Simulation summary

Formula; Space group; Theory; Result
tetragonal Tl2FrCl3; I4/mmm, tetragonal; r²SCAN+rVV10 shifted to the HSE06 gap; "n_⊥c (λ = 589 nm) 1.94; refractive index at 589 nm for light polarized along c 1.96"
trigonal Al2EuGe2; P-3m1, trigonal; r2SCAN; "shear modulus of elasticity 43.4 GPa; Young modulus 106 GPa; Poisson's ratio 0.22; D_calc 5.27 g cm⁻³; bulk modulus 62.4 GPa; elastic anisotropy (universal index) 0.32"
monoclinic C11H16BrN; P2_1, monoclinic; r²SCAN+rVV10; electron effective mass 7.10 mₑ
rhombohedral Nb3Mg2Bi3O14; R-3m, rhombohedral; r2SCAN; "V_zz at the Bi nucleus 27.1 ×10²¹ V/m²; η_Q(Bi) 0.93; abs(C_Q) for Bi 277 MHz; highest Bi NQR frequency 42.7 MHz; V_zz at the Nb nucleus -10.2 ×10²¹ V/m²; η_Q(Nb) 0.89"